First-principles data

DFT (PBEsol) run on Zn2CdSe2Te (space group Cm, #8), v(Zn)^{0} (site 3 of 4), 36-atom supercell, elemental reference states finished: ΔEf = 2.85 eV
r2SCAN+SOC run on In2Rh3Y3 (space group P63/mcm, #193), In(Rh)^{0}, 32-atom supercell, elemental reference states (remark: doubtful: it includes the strain energy of another functional's geometry) finished: ΔEf = 1.27 eV
PET-OMAD-S (machine-learned potential) run on Mg5Ag4Zn (space group P4/mmm), neutral Mg vacancy (site 3 of 3), 40-atom cell, from the pure elements finished: ΔEf = 1.16 eV
BEEF-vdW run on angelellite (Fe4As2O11), v(Fe)^{0} (site 2 of 2), 34-atom supercell, elemental reference states (remark: not the ground state; doubtful: it includes the strain energy of another functional's geometry) finished: ΔEf = 3.75 eV
DFT-LDA run on MoNb4CN4 (space group P3m1, #156), Nb(Mo)^{0}, 40-atom supercell, elemental reference states (remark: doubtful: it includes the strain energy of another functional's geometry) finished: ΔEf = -0.96 eV
LAK run on Al5GaPAs5 (space group R3, #146), v(As)^{0} (site 2 of 3), 24-atom supercell, elemental reference states (remark: doubtful: it includes the strain energy of another functional's geometry) finished: ΔEf = 4.20 eV
PET-OMat-S (machine-learned potential) run on CaMnIn5 (space group P4/mmm), neutral Ca vacancy, 28-atom cell, from the pure elements finished: ΔEf = 1.77 eV
r2SCAN meta-GGA run on Al5ScN6 (space group P-4m2, #115), v(Sc)^{0}, 48-atom supercell, elemental reference states finished: ΔEf = 9.14 eV
r2SCAN+rVV10 run on SrSnO3 (space group P21/m), neutral O vacancy (site 1 of 3), 30-atom cell, from the pure elements finished: ΔEf = 2.91 eV
r2SCAN meta-GGA run on MoSnTe4 (space group P-6m2, #187), Sn(i)^{0}, 24-atom supercell, elemental reference states (remark: doubtful: it includes the strain energy of another functional's geometry) finished: ΔEf = 0.32 eV
HSE06 hybrid DFT run on GaLiAs2O7 (space group C2, #5), Ga(i)^{0}, 33-atom supercell, elemental reference states (remark: doubtful: it includes the strain energy of another functional's geometry) finished: ΔEf = 2.71 eV
mBEEF run on Mn3ZnO7 (space group R-3, #148), Mn(i)^{0}, 44-atom supercell, elemental reference states (remark: not the ground state; doubtful: it includes the strain energy of another functional's geometry) finished: ΔEf = -1.28 eV
PET-OMAD-S (machine-learned potential) run on Zr2Rh2In (space group P4/mbm), neutral Rh-on-In antisite, 30-atom cell, from the pure elements finished: ΔEf = 0.26 eV
WC run on La6CN2O3 (space group C2/m), neutral La vacancy (next to 2 C, 1 N and 3 O), 36-atom cell, from the pure elements (remark: doubtful: it includes the strain energy of another functional's geometry) finished: ΔEf = 4.28 eV
r2SCAN meta-GGA run on α-SrGeP2O8, H(i)^{0}, 48-atom supercell, elemental reference states finished: ΔEf = 2.30 eV
r2SCAN meta-GGA run on MgZrCo4 (space group F-43m), neutral Zr-on-Co antisite, 24-atom cell, from the pure elements finished: ΔEf = 1.36 eV
DFT (PBEsol) run on Bi4La8SbTe3 (space group R-3m, #166), v(Te)^{0}, 32-atom supercell, elemental reference states finished: ΔEf = 4.24 eV
MACE-MPA-0 (machine-learned potential) run on ZnPd2Mg (space group P4/mmm, #123), Pd(Zn)^{0}, 32-atom supercell, elemental reference states (remark: doubtful: it relaxed to a cell whose proportions differ from the given one's by over 8%) finished: ΔEf = 0.72 eV
r2SCAN meta-GGA run on Ti8C3N2 (space group C2/m, #12), v(Ti)^{0} (next to 2 C and 1 N), 26-atom supercell, elemental reference states finished: ΔEf = 3.94 eV
MACE-MPA-0 (machine-learned potential) run on ReTa2S5Se (space group Cm, #8), S(i)^{0}, 36-atom supercell, elemental reference states (remark: doubtful: it includes the strain energy of another functional's geometry) finished: ΔEf = 2.75 eV
r2SCAN meta-GGA run on GaSnNaF6 (space group P312, #149), F(i)^{0}, 27-atom supercell, elemental reference states finished: ΔEf = -1.59 eV
HSE06 hybrid DFT run on Cd2Hg4Se3Te3 (space group Cm), neutral Se-on-Te antisite (next to 1 Cd and 3 Hg), 36-atom cell, from the pure elements (remark: doubtful: it includes the strain energy of another functional's geometry) finished: ΔEf = -0.12 eV
MACE-MPA-0 (machine-learned potential) run on Rh2MnZr (space group P4/mmm, #123), v(Rh)^{0}, 32-atom supercell, elemental reference states (remark: not the ground state) finished: ΔEf = 2.10 eV
DFT-LDA run on molybdenum diarsenide (space group Cmc21, #36), v(Mo)^{0}, in the arsenic-rich limit, using a cell of 36 atoms (remark: doubtful: it includes the strain energy of another functional's geometry) finished: ΔEf = 1.45 eV
DFT (PBEsol) run on Cd2RaP2 (space group I4/mmm, #139), Cd(i)^{0}, 25-atom supercell, elemental reference states finished: ΔEf = 3.82 eV
HSE06 hybrid DFT run on Rh3Ir (space group Pmmm, #47), Rh(Ir)^{0}, in the iridium-rich limit, using a cell of 32 atoms (remark: doubtful: it includes the strain energy of another functional's geometry) finished: ΔEf = 0.06 eV
r2SCAN+D4 run on Li2Cd2PSb (space group R3m), neutral Li vacancy (4-fold site), 24-atom cell, from the pure elements (remark: doubtful: it includes the strain energy of another functional's geometry) finished: ΔEf = 1.55 eV
r2SCAN meta-GGA run on W2AgErO8 (space group C2/m, #12), v(O)^{0} (site 1 of 5), 24-atom supercell, elemental reference states finished: ΔEf = 3.84 eV
SevenNet-l3i5 (machine-learned potential) run on Mg2HgZnTe4 (space group P3m1), neutral Mg vacancy (site 2 of 2), 32-atom cell, from the pure elements finished: ΔEf = 2.27 eV
DFT-LDA run on AlIn4P3As2 (space group Imm2, #44), Al(As)^{0}, 30-atom supercell, elemental reference states (remark: doubtful: it includes the strain energy of another functional's geometry) finished: ΔEf = 2.65 eV
DFT-LDA run on AlGa3In4P8 (space group Pm, #6), Ga(P)^{0} (site 6 of 8), 32-atom supercell, elemental reference states (remark: doubtful: it includes the strain energy of another functional's geometry) finished: ΔEf = 2.37 eV
rVV10 run on Hf2InCuO6 (space group R3, #146), v(Cu)^{0}, 70-atom supercell, elemental reference states finished: ΔEf = -0.34 eV